Crystal & Space group & System & Theory & Remark & Result \\
\hline
FrCuO & Cmcm & - & DFT-LDA & - & hole mass (harmonic mean over directions) 2.229 m_e \\
Nb4MoCN4 & #156 & neutral missing C atom, 40-atom supercell, elemental reference states & DFT-LDA & doubtful: it includes the strain energy of another functional's geometry & formation energy 3.08 eV \\
VRh$_5$ & - & (010) thin film, ~11 Å thick, outermost Rh replaced by Pd & r²SCAN & - & density of states within about 0.2 eV of the Fermi level 1.015 states/eV per atom \\
GaAl$_2$As$_3$ (100) surface & Pmn2$_1$ & 12.1 Å slab & optB88-vdW & - & electron affinity 4.25 eV \\
Ga$_3$AlPAs$_3$ (11$\bar{2}$0) surface & P3m1 & 9.9 Å slab & GGA-PBEsol & - & ionization potential 5.28 eV \\
VPd$_6$Cu$_5$ (010) surface & Cmmm & 17.5 Å slab & r²SCAN+SOC & - & work function 4.64 eV \\
YAuSi (10$\bar{1}$0) surface & P$\bar{6}$2m & 6.0 Å slab & r²SCAN & - & work function 3.13 eV \\
La$_9$Ru$_4$In$_5$ & I4/mmm & - & r²SCAN+SOC & - & density of states within about 0.4 eV of the Fermi level 0.692 states/eV per atom \\